Simulation summary

ωB97M-V/C-PCM//B3LYP-D4 with no outer waters predicts that the substitution of Cl⁻ for H2O in [RhCl2(H2O)4]⁺ to form [RhCl3(H2O)3] in aqueous solution (remark: the same calculation in ωB97M-V/SMD missed its lab check) has a log stability constant (log₁₀ K) at 25 °C of 9.8.

r2SCAN-D4/SMD//B3LYP-D4 with no outer waters predicts that [Cu(NH2OH)2(H2O)]⁺(aq) + NH2OH(aq) ⇌ [Cu(NH2OH)3]⁺(aq) + H2O (ligand, in any protonation state: hydroxylamine) (remark: the same calculation in ωB97M-V/SMD missed its lab check; the method's mean absolute error on like measurements is 10.1 log units) has a log stability constant (log₁₀ K) at 25 °C of 1.1.

PBE0-D3(BJ)/SMD//B3LYP-D4 with 12 explicit outer waters predicts that the aqueous equilibrium [Sn(C2H3N3)(H2O)3]²⁺ + C2H3N3 ⇌ [Sn(C2H3N3)2(H2O)3]²⁺ (ligand, in any protonation state: 1,2,4-triazole) (remark: the same calculation in ωB97M-V/SMD missed its lab check; the method's mean absolute error on like measurements is 3.3 log units) has a log stability constant (log₁₀ K) at 25 °C of -0.9.

PBE0-D3(BJ)/SMD//B3LYP-D4 with 12 explicit outer waters predicts that the reaction [Cu(C2H8N2)2(H2O)]²⁺ + C2H8N2 ⇌ [Cu(C2H8N2)3]²⁺ + H2O in aqueous solution (ligand, in any protonation state: ethylenediamine) (remark: the same calculation in ωB97M-V/SMD missed its lab check; the method's mean absolute error on like measurements is 3.3 log units; a structure keeps a stray imaginary mode) has a log stability constant (log₁₀ K) at 25 °C of -0.4.

r2SCAN-D4/SMD//B3LYP-D4 with 12 explicit outer waters gives ligand exchange in water ([Fe(CH2N5)(H2O)5]⁺ + CH2N5⁻ ⇄ [Fe(CH2N5)2(H2O)4] + H2O) (ligand, in any protonation state: 5-aminotetrazolate) (remark: the same calculation in ωB97M-V/SMD missed its lab check; the method's mean absolute error on like measurements is 2.9 log units) a log stability constant (log₁₀ K) at 25 °C of -0.7.

ωB97M-V/SMD//B3LYP-D4 with 12 explicit outer waters predicts that the aqueous equilibrium [Ce(H2O)9]⁴⁺ + C6H5O7³⁻ ⇌ [Ce(C6H5O7)(H2O)5]⁺ + 4 H2O (ligand, in any protonation state: citrate) (remark: this method missed its lab check; the method's mean absolute error on like measurements is 2.5 log units) has a log stability constant (log₁₀ K) at 25 °C of 21.2 and a standard Gibbs free energy change for the reaction at 25 °C of -121.2 kJ mol⁻¹.

r2SCAN-D4/SMD//B3LYP-D4 with no outer waters predicts that [Ir(H2O)6]³⁺(aq) + C3H4N2(aq) ⇌ [Ir(C3H4N2)(H2O)5]³⁺(aq) + H2O (ligand, in any protonation state: imidazole) (remark: the same calculation in ωB97M-V/SMD missed its lab check; the method's mean absolute error on like measurements is 10.1 log units) has a log stability constant (log₁₀ K) at 25 °C of 15.7.

ωB97M-V/SMD//B3LYP-D4 with no outer waters gives the ligand-exchange equilibrium [Ce(H2O)8]³⁺ + C6H12NO4⁻ ⇄ [Ce(C6H12NO4)(H2O)4]²⁺ + 4 H2O in aqueous medium (ligand, in any protonation state: bicinate) (remark: this method missed its lab check; the method's mean absolute error on like measurements is 9.3 log units) a log stability constant (log₁₀ K) at 25 °C of 13.4 and a standard Gibbs free energy change for the reaction at 25 °C of -76.6 kJ mol⁻¹.